Simulation summary

PET-OMAD-S (machine-learned potential) predicts that SnSi(100) surface (No. 51) (4.3 Å film, hydrogen-capped) has an E_surf with the bulk solid and H2 molecules as reference states of 0.285 J/m².

SCAN gives SiGe(0001) surface (No. 187) (19.4 Å film, hydrogen-capped) an E_surf with the bulk solid and H2 molecules as reference states of 0.321 J/m².